Simulation summary

tetragonal Co6IrPt (P4/mmm) | DFT-LDA | magnetic moment per atom 1.26 Bohr magnetons per atom